We ran HSE06 on an adatom of H on the Se face on free-standing monolayer WSSe (Janus 2H) (remark: the same atoms are lower as another defect; such sites, shapes and spins missed their lab check) and found that its spin magnetic moment per supercell, charge state +1 is 0.0 μ_B, its H–W bond length to the nearest neighbor (q = +1) is 1.76 Å, its height of the H atom above the outermost atomic plane (q = +1) is 0.10 Å, its q_Bader(H), charge state +1 is -0.06 e, its spin magnetic moment per supercell, charge state 0 is 1 μ_B and its H–Se bond length to the nearest neighbor (q = 0) is 1.56 Å.
We ran transition-state theory on r2SCAN+rVV10 on the reaction [C2H3O2]* + Ru(tmm)(CO)3 → [C2H3O2]Ru(tmm)(CO)2* + CO (Ru(tmm)(CO)3 = tricarbonyl(trimethylenemethane)ruthenium) at a full inhibitor layer of acetic acid (bound by AcOH → C2H3O2* + H*; 3.2 per nm²) on clean TiSi2(001) with the C54 structure (1.57 nm² surface unit cell, gas-phase pressure of 10 Pa) (remark: not checked against measurements; the slab has a lower form; with estimated vibrations) and found that its activation energy of the reaction from the adsorbed state, from the local Arrhenius slope at 250 °C is 1.83 eV, its log10 of the forward prefactor in s⁻¹ at 250 °C, with the adsorbed state as the initial state is 13.1, its log10 k_fwd (k_fwd in s⁻¹, adsorbed reactant) at 250 °C is -4.6, its log10(k_−1/s⁻¹) for the reverse step at 250 °C is -2.7, its Arrhenius activation energy of the gaseous product's desorption step, 250 °C is 1.05 eV and its log10(A_des / s⁻¹) for the gaseous product at 250 °C is 15.6.
When the gas-phase dissociation GeMeF3⁺ → GeMeF2 + F⁺ is calculated with ωB97M-V//ωB97X-D3(BJ) (remark: not checked against measurements), the ΔE_diss(0 K) is 10.96 eV.
We ran r2SCAN on S lattice diffusion in face-centred cubic Rh (remark: this method missed its lab check) and found that its Q (formation + migration) is 2.17 eV.
When the gas-phase reaction GeF4(py) → GeF4 + pyridine (py: pyridine) is calculated with PBE0-D3(BJ) (remark: not checked against measurements), the ΔH_diss(298 K) of the bond is 74.9 kJ mol⁻¹ and the entropy of reaction, ΔS_rxn (T = 298 K, P = 1 bar) is 145 J/(mol K).
We ran HSE06 on a beryllium substitutional on carbon in 3C-CSi (F-43m) (remark: a further charge may be stable) and found that its maximum stable charge state is 4 e and its lowest charge state that is stable is -1 e.
When a nitrogen antisite on the silicon site in beta-N4Si3 (q = -1, point group C1) is calculated with PBEsol at r2SCAN's lattice (remark: the defect has a further local mode, which wasn't calculated), the mean N–N distance (defect N to 2 neighbours) is 1.353 Å.
We ran optB88-vdW//rev-vdW-DF2 on the reaction Mo((CH3)3CN)2(N(CH3)2)2* → Mo(CH3C(CH2)(CH3)N)((CH3)3CN)(N(CH3)2)2* + H* on Si-terminated Mo3Si(110) (remark: this method puts whole depositions too far uphill) and found that its reaction energy E_rxn, non-interacting separate adsorbates is -0.04 eV.
We ran HSE06 on r2SCAN+rVV10 geometries on monoclinic P21/c Hf0.5Zr0.5O2 doped with 6.25% Te on the cation sites (zero stress, one Hf15Zr15Te2O64 special quasirandom structure (SQS)) (remark: not checked against measurements) and found that its highest occupied energy level vs. that of the polar Pca2_1 polymorph, aligned on the anions is -0.10 eV and its conduction band minimum relative to that of the polar Pca21 phase (aligned at the anions) is -0.22 eV.
We ran RPBE on r2SCAN+rVV10 geometries on one Li atom on free-standing graphene with a single C vacancy, at 2% biaxial tension (remark: the same calculation in r2SCAN+rVV10 missed its lab check) and found that its −ΔE_ads at the most stable site, relative to the free atom is 2.65 eV and its transition-state energy relative to the isolated atom, for passage through the sheet is -0.21 eV.
When H2O adsorbed on Mo(110) precovered with 15.2 O per nm² (1.12 nm² cell) is calculated with r2SCAN+rVV10//rev-vdW-DF2 (remark: the same calculation in rev-vdW-DF2 missed its lab check on clean surfaces; the surface itself rearranges), the Ead (negative = bound) is -1.05 eV and the shift in adsorption energy vs. the clean surface (positive if weaker) is -0.26 eV.
We ran r2SCAN+rVV10//rev-vdW-DF2 on the (10-15) surface of ruthenium covered with adsorbed ethylbenzene (1.69 nm² cell, PhEt: ethylbenzene) (remark: not checked against measurements) and found that its mean adsorption energy (per adsorbate, negative for favorable adsorption) at a surface density of 0.6 nm⁻² is -3.15 eV, its mean adsorption energy (per adsorbate, negative for favorable adsorption) at a surface density of 1.2 nm⁻² is -2.97 eV, its mean adsorption energy (per adsorbate, negative for favorable adsorption) at a surface density of 1.8 nm⁻² is -2.94 eV and its mean adsorption energy (per adsorbate, negative for favorable adsorption) at a surface density of 2.4 nm⁻² is -2.84 eV.
We ran LC-ωPBE-D3(BJ)/SMD//B3LYP-D4 on OH⁻-induced splitting of the Ge–N bond in the oxidized germanium nitride surface model Ge(OH)3-NHGe(OH)3 under aqueous conditions (explicit solvation by 3 further H2O, 1 mol dm⁻³ etchant, by an associative mechanism) (remark: this method missed its lab check) and found that its complexation free energy at 25 °C (reactant complex minus separated reactants) is -6.0 kJ mol⁻¹, its Gibbs free energy difference ΔG at 25 °C of transition state 1 (Ge-O formation accompanied by H transfer) with respect to the sum of the isolated reactants is 14.2 kJ mol⁻¹, its ΔG(INT1, adduct) at 25 °C relative to separated reactants is -6.7 kJ mol⁻¹, its relative free energy of the second transition structure (H transfer) at 25 °C, with the sum of the isolated reactants set to zero is 18.0 kJ mol⁻¹, its Gibbs energy ΔG of the 2nd intermediate (addition complex) relative to the infinitely separated reactants at 25 °C is -5.6 kJ mol⁻¹ and its Gibbs energy ΔG of transition state 3 (hydrogen transfer step) with respect to infinitely separated reactants at 25 °C is 5.2 kJ mol⁻¹.
We ran PBEsol ΔSCF on r2SCAN geometries on a carbon substitutional on silicon in α-quartz O2Si (charge 0, atom: O with 1 C at 1.40 Å and 1 Si at 1.64 Å, 1.4 Å from the defect) (remark: such values missed their lab check) and found that its ΔBE(O 1s) vs. defect-free bulk is 0.38 eV.
We ran detailed balance with unit sticking on rev-vdW-DF2 on Al(CH3)2Br on the Al/Sc-terminated (111) surface of Al3Sc (remark: this method missed its lab check on binding energies; some starts fell apart, so it may be short-lived) and found that its log10(k_des/s⁻¹) at 200 °C is 2.5, its log10(k_des/s⁻¹) at 300 °C is 5.1 and its log10(k_des/s⁻¹) at 400 °C is 6.8.
When Al0.75Sc0.25N:Mg,O (rock salt, Mg cation fraction 4.17%, O anion fraction 4.17%) (zero stress, one Al34Sc12Mg2N46O2 special quasirandom structure (SQS)) is calculated with HSE06 on r2SCAN+rVV10 geometries (remark: the same calculation in r2SCAN+rVV10 missed its lab check), the energy referenced to the wurtzite polymorph is 151.1 meV per formula unit.
When wurtzite GaN with B on 4.17% of the cation sites (stress-free, one quasi-random Ga46B2N48 cell, single domain) is calculated with HSE06 (remark: not checked against measurements), the piezoelectric stress coefficient e33 is 0.73 C/m², the piezoelectric stress coefficient e31 is -0.40 C/m², the piezoelectric stress coefficient e15 is -0.27 C/m² and the e31,f is -0.58 C/m².
We ran r2SCAN-D4//ωB97X-D3(BJ) on the gas-phase ion-pair formation e⁻ + CH → C⁺ + H⁻ + e⁻ (remark: not checked against measurements) and found that its minimum energy thermochemically required for the reaction at 0 K is 14.32 eV.
When the removal of one surface atom as ZnBr2(g) on rearranged configuration of the OH-covered amorphous InGaZnO4 surface after exchange of 1.7 OH groups per nm² for Br (1.16 nm² surface cell) is calculated with rev-vdW-DF2//r2SCAN+rVV10 (remark: not checked against measurements; an upper bound; one patch of a glass that a learned potential made), the removal energy of the most easily removed site found, with surface species providing any ligands is 4.05 eV.
When perovskite SrSnO3 ((111) film at +2% biaxial strain, space group P21/c, pseudocubic axes a ≤ b ≤ c) is calculated with PBEsol (remark: not checked against measurements), the unit-cell dimension a is 4.074 Å, the lattice parameter b is 4.074 Å, the c-axis length is 4.083 Å, the formula-unit volume is 67.72 Å³, the mean interoctahedral B–X–B bond angle is 155.8 ° and the maximum deviation of the cell angles from 90° is 1.4 °.
When the surface reaction WOCl4* + SiI3* ⟶ WOCl3* + SiClI3* on the Si-terminated tetragonal WSi2(112) slab is calculated with RPBE//rev-vdW-DF2 (remark: close to its periodic image, so may depend on the cell's size; the barrier may be far too high, as the path may not begin at the reactant's lowest pose; only an estimate, as no saddle converged; further bonds break past the saddle), the activation energy relative to the separately adsorbed reactants is 1.06 eV.
When the ligand redistribution MoO2Br2(g) + Zn(C2H5)2(g) → MoO2(C2H5)Br(g) + Zn(C2H5)Br(g) is calculated with transition-state theory with Eckart tunneling on PBE0-D3(BJ)//ωB97X-D3(BJ) (remark: not checked against measurements), the decadic logarithm of the reaction rate constant in cm³ per molecule per second at 100 °C in the high-pressure limit is -16.6, the decadic logarithm of the reaction rate constant in cm³ per molecule per second at 200 °C in the high-pressure limit is -16.5, the decadic logarithm of the reaction rate constant in cm³ per molecule per second at 300 °C in the high-pressure limit is -16.4 and the decadic logarithm of the reaction rate constant in cm³ per molecule per second at 400 °C in the high-pressure limit is -16.4.
We ran r2SCAN on Ba on Al's site in zinc-blende AlAs (F-43m) and found that its unpaired electron count at charge +1 is 0.0, its unpaired electron count at charge 0 is 1, its unpaired electron count at charge -1 is 0.0 and its local magnetic moment on the Ba atom in charge state 0, within its PAW sphere is 0.04 μ_B.
We ran r2SCAN+rVV10 on tetrakis(tert-butoxo)hafnium adsorbed on a full inhibitor layer of acetylacetone (enol) (bound by Hacac + OH* → C5H7O2* + H2O; 3.3 per nm²), less one molecule per cell, on amorphous HfO2 with 6.7 OH per nm² (1.19 nm² cell) (remark: not checked against measurements; crowded by its periodic images; one patch of a glass that a learned potential made) and found that its adsorption energy for molecular (undissociated) adsorption, negative if favorable is -0.92 eV.
When AuAl (P21/m) (0.2 at.% excess Au, cell with β = 92°) is calculated with PBEsol + transition-state theory with r2SCAN vibrations (remark: the same calculation in r2SCAN missed its lab check on diffusion in compounds; a lower path may exist), the Arrhenius activation energy at 300 °C of the net-transport (not tracer) diffusivity of Au (across (100)) is 1.36 eV, the log10 of the net-transport (not tracer) diffusivity of Au in cm²/s at 100 °C (across (100)) is -22.8, the log10 of the net-transport (not tracer) diffusivity of Au in cm²/s at 300 °C (across (100)) is -16.4 and the log10 of the net-transport (not tracer) diffusivity of Au in cm²/s at 400 °C (across (100)) is -14.6.
When a Ga atom (neighbours O at 1.81, 1.83, 1.88 and 1.92 Å; nearest metal Zn at 3.16 Å; 4.95 Å from the defect) at an O vacancy (charge +1; the missing O was bonded to 1 Ga and 3 Zn; nearest metals Zn at 1.4 Å, Zn at 2.1 Å, Zn at 2.2 Å, Ga at 2.3 Å and Zn at 3.4 Å) in amorphous Ga-Zn-O with Ga:Zn = 1:5 is calculated with r2SCAN (remark: a learned potential made the glass; this form is never the stable one in HSE06), the s-orbital spin population in the atom's PAW sphere is 0.002 electrons, the p-orbital spin population in the atom's PAW sphere is 0.003 electrons and the d component of the site-projected spin magnetisation (PAW sphere) is 0.001 electrons.
When interstitial Zn at the Frank partial of interstitial type in Si (Fd-3m) (Burgers vector 1/3⟨111⟩, line along ⟨110⟩, fault plane (111), core structure: 5/7 ring, with every atom fourfold, one defect per 15.4 Å of line) is calculated with HSE06 on r2SCAN geometries (remark: not checked against measurements), the most stable charge state at the dislocation core with the Fermi level at mid-gap is 0.00 e, the stable q (bulk site, EF − EV = Eg/2) is 1 e, the charge transition level ε(+1/0) at the dislocation core, relative to the bulk VBM is 0.30 eV, the ε(+2/+1) − E_VBM in the bulk is 0.34 eV and the ε(+1/0) − E_VBM in the bulk is 0.74 eV.
When Si_As at the ISF on the (111) plane in AsGa (F-43m) (charge state -1, relative to its bulk site on the lower-energy side of the polar fault) is calculated with HSE06 on r2SCAN geometries (VASP) (remark: not checked against measurements; uncertain by about 0.005 eV from the potential step across the fault), the segregation energy E_seg (negative if favourable) in locally hexagonal stacking, 0.4 Å from the fault centre on the anion-face side is 0.020 eV, the segregation energy in a hexagonally stacked layer 2.9 Å from the fault centre towards the cation face is 0.016 eV and the segregation energy E_seg (negative if favorable) in locally cubic stacking, 3.7 Å from the fault center on the anion-face side is 0.004 eV.
We ran r2SCAN on the (0001) extrinsic stacking fault in Zr (P6_3/mmc) (remark: rough) and found that its expansion normal to the fault plane is 0.06 Å.
When gaseous HfCpCl (name: chloro(cyclopentadienyl)hafnium) is calculated with ωB97M-V without VV10//ωB97X-D3(BJ) (remark: a ground state's spin is unsure; spin-contaminated), the electric dipole moment is 3.52 D.
We ran DD-PBE0 on the N-for-O substitution in amorphous In-Zn oxide with 1 In to every 3 Zn (fourfold oxygen site, Zn–O bonds of 1.96, 1.96, 2.00 and 2.05 Å before substitution, εF at the CBM, ½N2 and ½O2 as references) (remark: a learned potential made the glass; not checked against measurements, and a related check on crystals missed; a single hole may be bound too weakly; one site in one model) and found that its formation energy at charge 0 is 4.76 eV.
We ran LDA on r2SCAN+rVV10 geometries on a free-standing (01-11) film of 6 cation layers cut from hexagonal (P-3m1) La2O3 (Miller indices referred to a 3.9 × 3.9 × 6.1 Å cell, 2×1 surface cell, 3 HCl adsorbed per 55 Å² cell on each surface) (remark: not checked against measurements; sensitive to the arrangement of H) and found that its abs. face-to-face vacuum-level offset is 0.04 eV.